| Formula | Case | Method | Remark | Result |
|---|---|---|---|---|
| Sn on Si's site near the interface of SiO2 on Si0.75Ge0.25(001) strained to Si | 1.1 Å into the amorphous SiO2 from interface 1, at a site bonded to 4 O | HSE06 | one site in one model; a metastable level; this method missed its lab check; includes rebonding | position of the vertical -2 → -1 level above the top of the valence band of Si0.75Ge0.25 0.29 eV; energy gained by relaxing the defect in charge state -1 from the geometry of charge state -2 0.33 eV; mass-weighted displacement ΔQ between charge states -1 and -2 12.2 amu^½ Å |
| extra hydrogen atom in an interstitial position near the boundary between HfO2/SiO2 and the (001) face of Si0.75Ge0.25 strained to match silicon | 0.0 Å into the Si0.75Ge0.25 from interface 1, the upper (001) face of Si0.75Ge0.25 against SiO2, bonded to 1 Ge + 1 Si at charge +1, bonded to 1 Si at charge -1 | HSE06 | one site in one model; this method missed its lab check; includes rebonding | position of the vertical +1 → 0 level above the top of the valence band of Si0.75Ge0.25 0.88 eV; energy gained by relaxing the defect in charge state 0 from the geometry of charge state +1 0.37 eV; position of the vertical 0 → +1 level above the top of the valence band of Si0.75Ge0.25 0.15 eV; energy gained by relaxing the defect in charge state +1 from the geometry of charge state 0 0.35 eV; mass-weighted displacement ΔQ between charge states +1 and 0 6.3 amu^½ Å |